lanthanum orthoferrite (LaFeO3), (001) surface, top layer 2 O, then O by r2SCAN+U => E_CBM − E_SS (lowest unoccupied surface state) 0.14 eV, scalar surface stress ½ Tr f (positive if tensile) 2.5 N/m
rhombohedral CaIn2As2(0001) surface [R-3m, #166], top layer In, then As by r2SCAN+rVV10 => E_CBM − E_SS (lowest unoccupied surface state) 0.20 eV, scalar surface stress ½ Tr f (positive if tensile) -0.7 N/m
monoclinic ordered BeSnAs1.5P0.5(001) surface [C2, #5], top layer a half-occupied layer of As, then Sn by r2SCAN => E_CBM − E_SS (lowest unoccupied surface state) 0.43 eV, scalar surface stress ½ Tr f (positive if tensile) 2.1 N/m
Ca3Si8P14 [P21/c], (100) surface, ending in P over P, P and 2 Si by r2SCAN => E_CBM − E_SS (lowest unoccupied surface state) 0.14 eV, scalar surface stress ½ Tr f (positive if tensile) 1.8 N/m
antifluorite Li2O(110) surface, top layer Li2O, then Li2O by r2SCAN => E_CBM − E_SS (lowest unoccupied surface state) 1.71 eV, scalar surface stress ½ Tr f (positive if tensile) 0.5 N/m
tetragonal AgGaTe2(001) surface [I-42d, #122], top layer a half-occupied layer of Te, then AgGa by r2SCAN+rVV10 => E_CBM − E_SS (lowest unoccupied surface state) 0.14 eV, scalar surface stress ½ Tr f (positive if tensile) 0.7 N/m
orthorhombic MgSn2O3(100) surface [Pnma, #62], top layer O, then MgSn and Sn by r2SCAN => E_CBM − E_SS (lowest unoccupied surface state) 0.22 eV, scalar surface stress ½ Tr f (positive if tensile) 0.1 N/m
trigonal BaPdWO6(11-20) surface [P312, #149], top layer O, then O by r2SCAN => E_CBM − E_SS (lowest unoccupied surface state) 1.34 eV, scalar surface stress ½ Tr f (positive if tensile) 0.0 N/m
C9H7NaO7 [P-1], (010) surface, ending in H over O by r2SCAN+rVV10 => E_CBM − E_SS (lowest unoccupied surface state) 0.24 eV, scalar surface stress ½ Tr f (positive if tensile) 0.3 N/m
krauskopfite (BaSi2O4(OH)2·2H2O), (100) surface, top layer H (out of OH), then a half-occupied layer of O2H2, H, O (out of OH) and O by r2SCAN => E_CBM − E_SS (lowest unoccupied surface state) 0.44 eV, scalar surface stress ½ Tr f (positive if tensile) 0.5 N/m
orthorhombic MgV2O5(001) surface [Cmcm, #63], top layer O, then V by r2SCAN+U => E_CBM − E_SS (lowest unoccupied surface state) 0.27 eV, scalar surface stress ½ Tr f (positive if tensile) 2.1 N/m
Mg4MnO5 [C2/m], (31-2) surface, ending in Mg4MnO5 over Mg4MnO5 by r2SCAN+U => E_CBM − E_SS (lowest unoccupied surface state) 0.93 eV, scalar surface stress ½ Tr f (positive if tensile) 3.6 N/m